Simulation summary

At the r2SCAN on HSE06 geometries level, substitutional tantalum in silicon (charge 0, spin 1/2, about D2d symmetry, nucleus: Si with 4 Si at 2.35 to 2.36 Å, 5.98 Å from the atom with the most spin, mean of 8 alike) (remark: the isotropic part lacks core polarization) shows a Fermi-contact hyperfine coupling a for silicon-29 of -0.93 MHz and an A_dip(²⁹Si) (A∥ = A_iso + 2A_dip) of -0.38 MHz.